{"formula": "diffusion of the pair of substitutional Cl and a vacancy on Si sites along the (112)[1-10] symmetric tilt grain boundary in C11b MoSi2", "xc": "r2SCAN", "remark": "not checked against measurements", "segregation energy from the same defect in bulk MoSi2 (negative if bound) [eV]": -2.23}